First-principles data

compound  space group  case  functional  result
tetragonal GaHf4P  I422  -  DFT-PBEsol  frequency of the lowest Γ-point optical mode (negative values denote imaginary frequencies) 103.1 1/cm; ρph(300 K) in the ab plane 37.77 μΩ·cm; c-axis ρe-ph at 300 K 16.89 μΩ·cm; electron-phonon coupling constant λ 0.273; electron mean free path at 300 K 7.874 nm
monoclinic AlGaSSe2  Cc  -4.5% biaxial strain in the (001) plane, other dimensions held  DFT (r2SCAN)  frequency of the lowest Γ-point optical mode (negative values denote imaginary frequencies) 65.29 1/cm